First-principles data

Crystal & Space group & System & Method & Remark & Defect formation enthalpy ΔH$_f$ [eV] \\
\hline
Mg3ZnAl3Ge2 & P31m & neutral Al vacancy, 27-atom cell, from the pure elements & LDA & doubtful: it includes the strain energy of another functional's geometry & 0.53 \\
CdCrIO$_6$ & P312 & neutral $\mathrm{Cr_{i}}$ center, 27-atom supercell, referenced to the pure elements & r²SCAN & not the ground state; doubtful & -1.36 \\
Ag$_3$Bi$_3$GaS$_8$ & R$\bar{3}$m & neutral $\mathrm{Ag_{S}}$ center (6-fold site), 30-atom supercell, referenced to the pure elements & r²SCAN & - & 1.33 \\
Al$_7$Ti$_6$ & R$\bar{3}$m & neutral $\mathrm{Va_{Ti}}$ center (16-fold site), 52-atom host supercell, Ti-rich regime & r²SCAN & - & 2.78 \\
La8SnSb3Te4 & R-3m & neutral La vacancy (next to 3 Sb and 3 Te), 32-atom cell, from the pure elements & MS1 & doubtful: it includes the strain energy of another functional's geometry & 3.03 \\
Co$_{12}$Mo$_2$TaTi & P$\bar{6}$m2 & neutral $\mathrm{Ta_{Mo}}$ center, 48-atom supercell, referenced to the pure elements & optB86b-vdW & doubtful: it includes the strain energy of another functional's geometry & -0.62 \\
LaScZn2 & P4/mmm & neutral O interstitial, 32-atom cell, from the pure elements & HSE & doubtful: it includes the strain energy of another functional's geometry & -4.35 \\
AsNTi$_3$ & Cmcm & neutral $\mathrm{Va_{As}}$ center, 30-atom supercell, referenced to the pure elements & PET-OMAD-S (machine-learned potential) & - & 3.25 \\